According to r2SCAN, Al-terminated C2/m CuAl(001) with one adsorbed O atom per cell (cut with its top layer 0.22 Å above the next (Al) layer, termination variant 1, 146 Å² surface cell, cell with β = 125°) (remark: not checked against measurements; the bare face reconstructs in this cell; includes a change of the whole surface's reconstruction) has a fraction of reflected electrons that keep their in-plane wavevector of 0.39 and a fraction of electrons reflected into another band of 0.53.
According to optB88-vdW//rev-vdW-DF2, hydrogen adatom layer on the Ti5Si3(0001) surface exposing both silicon and titanium (slab area 1.44 × 10⁻¹⁴ cm² per cell) (remark: not checked against measurements; lies above a mixture of thinner and denser layers in rev-vdW-DF2; its magnetic state may differ from rev-vdW-DF2's; the program warned about an electronic state) has a mean formation energy per adsorbate (10.4 per nm², against H2(g)) of -0.47 eV and a mean formation energy per adsorbate (16.7 per nm², against H2(g)) of -0.32 eV.
According to HSE06-D3(BJ)//r²SCAN+rVV10, the reaction O-VOCl2* + H2O → O-VOCl(OH)* + HCl (co-reactant's ligand exchange; following O-H* + VOCl3 → O-VOCl2* + HCl; the grafted V is bonded to one O of the surface) on alpha-cristobalite SiO2 (101) surface, single silanol coverage 4.9 /nm² (slab model with a 1.63 nm² lateral cell) (remark: not checked against measurements) has an adsorption energy before reaction (negative if bound) of -0.68 eV, a reaction energy (from the separated reactants to the separated products) of 0.21 eV, a reaction energy (from the separated reactants to the separated products, at the best site found) of 0.07 eV, a reaction energy (from the separated reactants to the adsorbed products, before desorption) of -0.30 eV and a desorption energy of the gaseous product of 0.50 eV.
According to r²SCAN+rVV10, H2S on clean β-Mo2N(001) (intact molecule, surface coverage 0.69 nm^-2) (remark: the surface is metastable, as it has a lower form; at best metastable, as a reacted form is lower in r2SCAN+rVV10; a bond of the surface opens) has a shortest bond from adsorbate S to surface Mo of 2.49 Å and a largest change in S-H bond length on adsorption of 0.023 Å.